{"formula": "Nb4Tc3Si", "sg": "P4mm", "xc": "DFT (r2SCAN)", "calculated band gap Eg [eV]": 0.00}